1. Zn4BaGe3 in P4/mmm: r²SCAN permittivity at 633 nm (ε1) 4.7, permittivity at 633 nm (ε2) 22
2. AlGaRhCo in F-43m: r²SCAN permittivity at 633 nm (ε1) -3.5, permittivity at 633 nm (ε2) 18
3. RhRuTiHf in F-43m: r²SCAN permittivity at 633 nm (ε1) 2.2, permittivity at 633 nm (ε2) 15
4. CaAu3Ge2 in C2/m: r²SCAN permittivity at 633 nm (ε1) -2.7, permittivity at 633 nm (ε2) 26
5. Fe4Mn2GeSi in P-4m2: r²SCAN permittivity at 633 nm (ε1) -0.22, permittivity at 633 nm (ε2) 19
6. Zn4Ag2Y in I4/mmm: r²SCAN permittivity at 633 nm (ε1) -3.6, permittivity at 633 nm (ε2) 20
7. Bi2La3Te in Immm: r²SCAN+rVV10 permittivity at 633 nm (ε1) 10, permittivity at 633 nm (ε2) 8.6
8. Sn4GaAu3Ba2 in P-4m2: r²SCAN permittivity at 633 nm (ε1) -1.4, permittivity at 633 nm (ε2) 17